DFT results

formula, symmetry, functional, remark, enthalpy of formation [eV atom⁻¹]
GaPdNb6, No. 143, PBEsol, -, -0.2
ZrSnSe2Te2, No. 12, LDA, doubtful: it includes the strain energy of another functional's geometry, -0.6
Zn2SnCaO4, No. 10, PBEsol+D3(BJ), doubtful: it includes the strain energy of another functional's geometry, -1.7
L12 Ir3Zr, No. 221, PBEsol, -, -0.7
ordered Ga0.5Sc0.5N, No. 164, RPA@r2SCAN, -, -1.1
Mn4IrRhSi2, P-4m2, PBEsol, -, -0.4
Zn10Au3AgMg2, No. 8, r2SCAN+SOC, doubtful: it includes the strain energy of another functional's geometry, -0.2
AgCa2LiP2, No. 187, SevenNet-0 (machine-learned potential), -, -0.9
LaOsSbO6, P312, PBEsol, -, -1.9
ordered InAs0.4Sb0.6, No. 44, LDA, -, -0.1
ZnBe2S2Se, No. 36, MACE-MPA-0 (machine-learned potential), -, -0.9
BiInNa2Br6, No. 146, r²SCAN, -, -1.3
Sn3CdS3Te, No. 160, r²SCAN, -, -0.4
Be3Mg3Se5Te, No. 156, AM05, doubtful: it includes the strain energy of another functional's geometry, -0.8
NiYSi, No. 109, SevenNet-0 (machine-learned potential), -, -0.8
CrOs3, Pmmn, HSE06, -, 0.3
BaSrSb2O6, Cm, MS1, -, -2.1
Sn2HfSrO6, No. 216, r2SCAN+rVV10, -, -2.6
Bi2ScSe4, No. 166, rVV10, -, -0.7
Pd2Co9Fe, No. 156, PET-OMat-S (machine-learned potential), -, 0.1
Zn2CdMgTe4, No. 156, PBEsol, -, -0.5
NbMg5O6, No. 12, r²SCAN, "doubtful: a missing or small moment may come from starting with too little spin, or none", -2.6
RhCr5, No. 123, rMS-RPBEl, doubtful, 0.0
GaNbHfC, No. 6, LDA, doubtful: it includes the strain energy of another functional's geometry, -0.7